{"formula": "Ta₃Ir₂Pd₇", "sg": "C2/m", "xc": "r²SCAN", "formation enthalpy [eV per atom]": -0.47}
{"formula": "ScRh₄Tl₄", "sg": "R-3m", "xc": "r²SCAN", "formation enthalpy [eV per atom]": -0.23}
{"formula": "Ti2Cd", "sg": "I4/mmm", "xc": "GGA-PBE", "formation enthalpy [eV per atom]": -0.08}
{"formula": "Lu₄In₂Se₇", "sg": "Amm2", "xc": "r2SCAN+rVV10", "formation enthalpy [eV per atom]": -1.68}
{"formula": "RbCoO₂", "sg": "I-42d", "xc": "r²SCAN", "formation enthalpy [eV per atom]": -1.43}
{"formula": "Ba₁₂Ni₇", "sg": "R-3m", "xc": "r²SCAN", "formation enthalpy [eV per atom]": 0.16}
{"formula": "CsBi3F10", "sg": "Fm-3m", "xc": "r²SCAN", "formation enthalpy [eV per atom]": -2.70}
{"formula": "LaRuGaGe₂", "sg": "Imm2", "xc": "r²SCAN", "formation enthalpy [eV per atom]": -0.63}
{"formula": "SrMgPd₂Ag", "sg": "Pmmn", "case": "without spin polarization", "xc": "r²SCAN", "formation enthalpy [eV per atom]": -0.47}
{"formula": "TbNiCd", "sg": "Cmcm", "xc": "r²SCAN", "formation enthalpy [eV per atom]": -0.42}
{"formula": "Cs₂Pt₂Sn", "sg": "Immm", "xc": "GGA-PBE", "formation enthalpy [eV per atom]": -0.21}
{"formula": "NiAs-type vanadium(II) sulfide", "sg": "P6₃/mmc", "case": "without spin polarization", "measured": "VS (B8, P63/mmc): formation enthalpy = -188 kJ/mol (298 K)", "xc": "r2SCAN+rVV10", "formation enthalpy [eV per atom]": -1.05}
{"formula": "Ce3Ta2N6", "sg": "I4/mmm", "xc": "r²SCAN", "formation enthalpy [eV per atom]": -1.62}
{"formula": "Y₂O₂ICl", "sg": "R3m", "xc": "r²SCAN", "formation enthalpy [eV per atom]": -3.18}
{"formula": "CsRu₂P₂", "sg": "P4/mmm", "xc": "r2SCAN+rVV10", "formation enthalpy [eV per atom]": -0.24}
{"formula": "Rh₃Te₈", "sg": "P2/m", "xc": "GGA-PBEsol", "formation enthalpy [eV per atom]": -0.33}